Calculated properties

With PBEsol on r²SCAN+rVV10 geometries, we obtain for Ruddlesden-Popper Sr4Ti3O10 with 2 La for Sr and 2 Sc for Ti in 2 formula units (lowest arrangement found, stress-free, space group P1, the ideal Ruddlesden-Popper cell's axes a ≤ b) (remark: not checked against measurements; the Ruddlesden-Popper cell can't hold tilts that may lower it) a mean Born effective charge of Sc along a of 4.61 e, a mean Born effective charge of Sc along b of 4.61 e, a mean Born effective charge of Sc along c of 4.25 e, a mean Born effective charge of Ti along a of 6.42 e, a mean Born effective charge of Ti along b of 6.39 e and a mean Born effective charge of Ti along c of 5.60 e.